Computed values

Within HSE06, CuTa2 (No. 69) is found to have a volume per atom of 16.1 Å³/atom.

AlB2-type zirconium diboride (No. 191) was studied in r2SCAN+rVV10, where its near-Fermi-level density of states (DOS, window half-width ≈ 0.4 eV) equals 0.103 states/eV per atom.